{"compound": "ScIrSi3", "space_group": "I4mm", "system": "+1.5% uniaxial strain along [110]", "method": "PBEsol", "density of states within about 0.2 eV of the Fermi level [states/eV per atom]": 0.324, "energy relative to the unstrained cell [meV/atom]": 1.010, "uniaxial stress, positive in tension [GPa]": 1.409}
{"compound": "moganite (SiO2)", "system": "+1% uniaxial strain parallel to [001]", "observed": "SiO2 (amorphous): electron mass = 0.5 m_e (film, tunnelling effective mass, thermally grown thin oxide, Fowler-Nordheim tunnelling)", "method": "mBJ", "electron effective mass [m_e]": 0.57}
{"compound": "LiTl3Ga3Bi", "space_group": "P4mm", "method": "SevenNet-0 (machine-learned potential)", "remark": "without LO-TO splitting", "highest zone-center phonon [cm-1]": 221}
{"compound": "CuSn2GeO4", "space_group": "Cm, No. 8", "method": "rev-vdW-DF2", "mean distance from the Cu site to its 2 nearest neighbours [Å]": 2.027}
{"compound": "rock-salt ZrN", "system": "(110) in-plane biaxial strain of +4.5%", "method": "RPBE", "remark": "without LO-TO splitting", "highest zone-center phonon [cm-1]": 441}
{"compound": "GeSi3", "space_group": "Pmn21", "system": "-1.5% biaxial strain in the (001) plane", "method": "LDA", "lowest optical phonon at the zone centre (negative if imaginary) [cm⁻¹]": 96.77}
{"compound": "barium lead titanium oxide (BaPbTi2O6)", "space_group": "Pmm2, No. 25", "system": "+3% shear deformation between [001] and [010]", "method": "PW91", "computed smallest direct gap [eV]": 2.206}
{"compound": "In5P4Sb", "space_group": "I-4m2", "system": "+1% uniaxial strain along [100]", "method": "PET-MAD-S 1.6+D3(BJ) (machine-learned potential)", "volume [Å³/atom]": 27}
{"compound": "SbIn", "space_group": "C2/m, No. 12", "method": "WC", "density of states within about 0.2 eV of the Fermi level [states/eV per atom]": 0.519, "mean Fermi velocity [10⁵ m/s]": 11.70}
{"compound": "manganese mercury telluride (MnHg2Te3)", "space_group": "Cm, No. 8", "system": "+3% shear deformation between [010] and [001]", "method": "LDA", "largest spin moment on one atom [μB]": 3.843, "energy relative to the unstrained cell [meV/atom]": 1.002, "shear stress [GPa]": 0.341}
{"compound": "InGa3O6", "space_group": "Cm", "method": "RPBE", "hole mass (harmonic mean over directions) [m_e]": 3.232}
{"compound": "AuZn2Sn2", "space_group": "Ccc2", "system": "+0.75% uniaxial strain along [010]", "method": "PBE", "remark": "doubtful", "energy relative to the unstrained cell [meV/atom]": 0.142}
{"compound": "zirconium ruthenium iron arsenide (Zr3Ru2FeAs3)", "space_group": "Ima2, No. 46", "method": "PBE", "computed gap between filled and empty bands at the mesh's k-points, which can be wider than the band gap (0 if under 0.1 eV) [eV]": 0.00}
{"compound": "ordered BaSi1.5Ge0.5", "space_group": "Imm2, No. 44", "system": "+3% uniaxial strain parallel to [010]", "method": "optB88-vdW", "density of states within about 0.2 eV of the Fermi level [states/eV per atom]": 0.333, "energy relative to the unstrained cell [meV/atom]": 4.062, "uniaxial stress, positive in tension [GPa]": 1.603}
{"compound": "cesium niobium fluoride (Cs2NbF6)", "space_group": "P-3m1, No. 164", "method": "PBE", "remark": "doubtful: it includes the strain energy of another functional's geometry", "formation energy [eV/atom]": -3.0}
{"compound": "ordered PtS0.75Se0.75Te0.5", "space_group": "Pm, No. 6", "system": "+4.5% uniaxial strain parallel to [100]", "method": "PBE+D3(BJ)", "density of states within about 0.4 eV of the Fermi level [states/eV per atom]": 0.249, "energy relative to the unstrained cell [meV/atom]": 4.632, "uniaxial stress, positive in tension [GPa]": 1.557}